Task: estimate the M06-SX result for CdO (Pm-3m, cubic) (at 12 GPa) (remark: doubtful).
Answer: calculated energy band gap 0.4 eV
In the lab, CdO (Fm-3m) at ambient pressure shows an optical gap of 2.1 eV (mostly optical data, may exceed electronic gap).

Q: What does r2SCAN-L give for Ba2Bi2O7 (C2/m, monoclinic) (-2.4% biaxial strain in the (010) plane)?
A: The calculated smallest direct gap is 1.416 eV.

Task: estimate the SOGGA result for CdCuZn2O4 (P2/m, monoclinic) (at 8 GPa).
Answer: calculated energy band gap 0.0 eV

Q: What does LDA give for WIrCoCu (F-43m) (at 2 GPa)?
A: The net magnetization is 0.2 μB/atom.

Q: What does PET-MAD-S 1.6 (machine-learned potential) give for Mo4Ru5Al (P4/mmm, tetragonal) (+0.75% shear strain between [100] and [001])?
A: The strain-induced change in total energy is 0.266 meV atom⁻¹ and the shearing stress (τ) is 0.719 GPa.

Q: What does r2SCAN give for RbVN2 (Fd-3m, cubic)?
A: The bulk modulus B is 114 GPa.

Q: What does r2SCAN give for LuNi2Al5 (Immm, orthorhombic) (remark: doubtful: it includes the strain energy of another functional's geometry)?
A: The formation energy per atom is -0.6 eV/atom.

Task: estimate the PBEsol result for Ba3Ga2Ge2 (Immm) (-1.2% biaxial strain in the (001) plane).
Answer: volume 30 Å^3/atom

Task: estimate the PET-OMat-S (machine-learned potential) result for CuAg3Al3 (R3m, rhombohedral).
Answer: bulk modulus B 93 GPa

Task: estimate the r2SCAN result for Ir5Ni (Cmmm, orthorhombic) (on the lattice of Co5Ni).
Answer: electronic DOS in a window of about ±0.2 eV centered on the Fermi energy 0.823 states/eV per atom

Q: What does r2SCAN+D3(BJ) give for Sc6MgZnO2 (Fm-3m, cubic) (+1.6% biaxial strain in the (110) plane, other dimensions held)?
A: The calculated energy band gap is 0.0 eV.

Task: estimate the PET-MAD-S 1.6 (machine-learned potential) result for La2Rh2PdSn3 (Amm2, orthorhombic).
Answer: volume 23 Å^3/atom

Task: estimate the PET-MAD-S 1.6 (machine-learned potential) result for Nb2AuAl (I4/mmm, tetragonal).
Answer: lowest zone-centre optic mode frequency (negative when imaginary) 106.5 cm⁻¹

Q: What does vdW-DF give for Fe7Ir (I4/mmm, tetragonal)?
A: The net magnetization is 2.2 μB/atom.

Q: What does r2SCAN give for Ba3FeTa2O9 (P-3m1) (-3% biaxial strain in the (0001) plane)?
A: The volume is 13 Å^3/atom.

Q: What does HSE06 give for HfZrMo4O16 (C2) (+1% biaxial strain in the (001) plane)?
A: The calculated energy band gap is 4.3 eV.